Calculated properties

TASK gives interstitial hydrogen near the interface between amorphous La2O3 and the underlying amorphous SiO2 (4.0 Å into the amorphous La2O3 from interface 1, bonded to 1 O at charge +2, bonded to 2 La at charge -1) (remark: one site in one model; its depth differs with its charge; the same calculation in HSE06 missed its lab check) a +1/-1 trap level above the valence band edge of amorphous La2O3 of 2.65 eV.